Calculations on the band of the O-H stretch of weakly hydrogen-bonded OH bonded to Ga and Si (one mode per cell) at the reacting site before the step Ga-O-H* + HfCl4 → Ga-O-HfCl3* + HCl (earlier: GaMe3 binds at O-H and loses Me as CH4, then H2O replaces the grafted group's Me with OH, releasing CH4 (twice)) on hydroxylated α-cristobalite SiO₂(101) (single silanols, 4.9 OH/nm²) (1.6 nm² cell) with rev-vdW-DF2 yield a mean length of the stretching bonds of 0.990 Å.